Computed values

CsTmCdTe<sub>3</sub> (No. 63) by hybrid DFT (HSE06) (remark: 4f levels left out) => calculated band gap 2.2 eV; vs measured: band gap 2.01 eV (orthorhombic)
Pd<sub>5</sub>Bi (No. 67) by DFT (r2SCAN) => electronic density of states N(E<sub>F</sub>) with SO coupling 0.58 per eV per atom
Y<sub>3</sub>Rh<sub>9</sub>In<sub>3</sub>Si<sub>2</sub> (No. 189) by DFT (r2SCAN) => silicon electric field gradient (V<sub>zz</sub>) -1.96 ×10²¹ V/m², Si-site field-gradient asymmetry parameter 0.00
Re<sub>2</sub>SCl<sub>12</sub> (No. 11) by r2SCAN+rVV10 => m<sub>e</sub>* (DOS) 12 m_0, effective DOS N<sub>c</sub> (T = 300 K) 1e+21 per cm³, energy of the next same-spin conduction band above the lowest conduction band 0.03 eV, m<sub>h</sub> 49 m_0, m<sub>dh</sub>* 21 m_0, N<sub>v</sub> at 300 K 2.4e+21 per cm³